Q: What does r2SCAN give for a hexagonal Co2PdNi(11-20) slab (space group P-6m2, #187) (film thickness 5.1 Å)?
A: The magnetic moment per atom is 1.25 μ_B/atom.

Q: What does SCAN give for Al5PSb2As2 (space group Cm) (remark: doubtful: it includes the strain energy of another functional's geometry)?
A: The enthalpy of formation is -0.43 eV per atom.

Task: estimate the SevenNet-0 (machine-learned potential) result for monoclinic Ba2ScBiO2Te3 (space group Cm, #8).
Answer: K0 28 GPa

Task: estimate the HSE06 result for rhombohedral KNa2SbCl6 (space group R3, #146).
Answer: calculated max. energy gap near EF 4.531 eV and calculated E_LUMO − E_HOMO 4.531 eV

Task: estimate the r²SCAN+D3(BJ) result for an iodine-for-sulfur substitution (site 1 of 2) in monoclinic ordered PtS0.5SeTe0.5 (space group Cm, #8) (on 1 of 6 sublattice sites).
Answer: a-axis lattice constant 12.78 Å, unit cell dimension b 3.763 Å, lattice parameter c 12.82 Å, mean distance between the dopant and its 3 nearest neighbours 2.765 Å and volumetric strain based on volume per atom 3.745 %

Task: estimate the PBEsol result for the (100) surface of NaAcPb2S4 (space group I4/mmm) (14.8 Å film).
Answer: electron affinity 3.31 eV

Q: What does r2SCAN give for trigonal CoCu3Al6 (space group P3m1, #156)?
A: The mean density of states in a window of roughly ±0.2 eV centred on EF is 0.175 states/eV per atom.

Q: What does r2SCAN give for Cd2Hg2SSe3 (space group Amm2)?
A: The enthalpy of formation is -0.49 eV per atom.

Q: What does MACE-MPA-0 (machine-learned potential) give for trigonal ordered Hf0.5Zr0.5As0.5P0.5 (space group P-3m1, #164) (remark: without LO-TO splitting)?
A: The top zone-centre optical mode is 337 cm⁻¹.

Q: What does r²SCAN+D3(BJ) give for neutral sulfur on the selenium site (site 3 of 3) in hexagonal ordered NbS0.5Se1.5 (space group P-6m2, #187) (36-site supercell)?
A: The mean outward NN displacement Δr around the defect is -0.044 Å and the largest displacement of a host atom is 0.046 Å.

Q: What does PBEsol give for a neutral rhodium-site vacancy in rhombohedral Sr3Rh2Cu (space group R-3c, #167) (24-site supercell)?
A: The mean density of states in a window of roughly ±0.4 eV centred on EF is 0.571 states/eV per atom.

Q: What does r2SCAN give for Cd substituting for Zn in stannite Cu2ZnGeS4 (space group I-42m) (1 in 5)?
A: The a-axis lattice constant is 5.320 Å, the lattice parameter c is 10.61 Å, the mean distance between the dopant and its 4 nearest neighbours is 2.524 Å and the volumetric strain based on volume per atom is 1.359 %.

Q: What does mBEEF give for a tetragonal ordered Cd0.2Zn0.8Se0.8Te0.2(100) slab (space group I-4m2, #119) (film thickness 4.1 Å)?
A: The calculated bandgap energy is 2.32 eV.

Q: What does HSE06 give for a neutral tantalum-site vacancy (next to 2 Al, 6 Ta and 6 W) in monoclinic Ta6W5Al (space group C2/m, #12) (24-site supercell)?
A: The mean density of states in a window of roughly ±0.4 eV centred on EF is 0.595 states/eV per atom.

Q: What does TASK give for monoclinic LaSeO3F (space group P2_1/m, #11)?
A: The calculated Eg^dir is 5.664 eV.

Q: What does PBEsol give for Cd substituting for Al (3-fold site) in Mg3FeAl9Si5 (space group P-62m) (1 in 18)?
A: The mean density of states in a window of roughly ±0.4 eV centred on EF is 0.245 states/eV per atom.